Simulation summary

We ran r2SCAN with a full core hole on a hydroxyl's O at interstitial H (charge +1) in amorphous InGaZnO4 (remark: such values missed their lab check; a learned potential made the glass; some sites aren't minima in HSE06; some sites include a lasting rearrangement of the glass) and found that its mean O K-edge absorption centroid energy of the 4 O atoms bonded to 1 In and 1 Zn (window 528–548 eV, broadening 1 eV, energy scale calibrated to the measured peak of ZnO) is 539.31 eV, its mean O K-edge absorption centroid energy of the 11 O atoms bonded to 1 In and 2 Zn (window 528–548 eV, broadening 1 eV, energy scale calibrated to the measured peak of ZnO) is 539.48 eV, its O K-edge XAS onset shift vs. the same atom without the defect (mean of 61 sites) is 1.87 eV, its defect-induced shift of the O K-edge XAS onset for the same atom (lowest of 61 sites) is 1.07 eV, its shift of the O K-edge absorption threshold with respect to the same atom in the absence of the defect, maximum across 61 sites is 2.80 eV and its 1σ spread in the O K-edge onset shift across 61 sites is 0.35 eV.
We ran LAK with a full core hole on r2SCAN geometries on the O atom (of those within 4 Å) whose 1s level changes most at an O vacancy (charge 0) in amorphous phase of In-Ga-Zn-O with 10:1:1 cation stoichiometry (remark: such values missed their lab check; a learned potential made the glass; most sites may ionize in a larger cell; some sites include a lasting rearrangement of the glass) and found that its spectral center of mass of the oxygen K-edge XAS within 528–548 eV, after 1 eV broadening and alignment to the measured ZnO peak, mean over 14 sites is 538.19 eV, its normalized first moment of the O K-edge XAS over 528–548 eV (1 eV broadening, energy axis aligned to the experimental ZnO peak, lowest of 14 sites) is 537.98 eV, its spectral centre of mass of the O K-edge absorption (528 to 548 eV, 1 eV smearing, calibrated using the measured peak of ZnO, maximum among 14 sites) is 538.55 eV, its 1-standard-deviation spread in the center of gravity of the O K-edge absorption spectrum over 14 sites is 0.18 eV, its mean O K-edge absorption centroid energy of the 3 O atoms bonded to 2 In and 1 Ga (window 528–548 eV, broadening 1 eV, energy scale calibrated to the measured peak of ZnO) is 538.32 eV and its mean O K-edge centroid energy for O bonded to 4 In (5 sites, 528–548 eV window, 1 eV broadening, calibrated against the experimental ZnO peak) is 538.09 eV.
We ran LAK with a full core hole on r2SCAN geometries on the O atom (of those within 4 Å) whose 1s level changes most at an O vacancy (charge +2) in amorphous Ga2O3 (remark: such values missed their lab check; a learned potential made the glass; some sites aren't minima in HSE06; some sites include a lasting rearrangement of the glass) and found that its spectral centre of mass of the O K-edge absorption (528 to 548 eV, 1 eV smearing, calibrated using the measured peak of ZnO, maximum among 16 sites) is 539.11 eV, its 1-standard-deviation spread in the center of gravity of the O K-edge absorption spectrum over 16 sites is 0.20 eV, its O K-edge XAS onset shift vs. the same atom without the defect (mean of 16 sites) is 0.04 eV, its defect-induced shift of the O K-edge XAS onset for the same atom (lowest of 16 sites) is -0.44 eV, its shift of the O K-edge absorption threshold with respect to the same atom in the absence of the defect, maximum across 16 sites is 0.62 eV and its 1σ spread in the O K-edge onset shift across 16 sites is 0.35 eV.
We ran r2SCAN with a full core hole on the O atom (of those within 4 Å) whose 1s level changes most at an O vacancy (charge +2) in amorphous In2O3 (remark: such values missed their lab check; a learned potential made the glass; some sites aren't minima in HSE06; some sites include a lasting rearrangement of the glass) and found that its spectral center of mass of the oxygen K-edge XAS within 528–548 eV, after 1 eV broadening and alignment to the measured ZnO peak, mean over 16 sites is 538.15 eV, its normalized first moment of the O K-edge XAS over 528–548 eV (1 eV broadening, energy axis aligned to the experimental ZnO peak, lowest of 16 sites) is 537.78 eV, its spectral centre of mass of the O K-edge absorption (528 to 548 eV, 1 eV smearing, calibrated using the measured peak of ZnO, maximum among 16 sites) is 538.50 eV, its 1-standard-deviation spread in the center of gravity of the O K-edge absorption spectrum over 16 sites is 0.19 eV, its mean O K-edge centroid energy for O bonded to 3 In (9 sites, 528–548 eV window, 1 eV broadening, calibrated against the experimental ZnO peak) is 538.23 eV and its mean O K-edge centroid energy for O bonded to 4 In (7 sites, 528–548 eV window, 1 eV broadening, calibrated against the experimental ZnO peak) is 538.05 eV.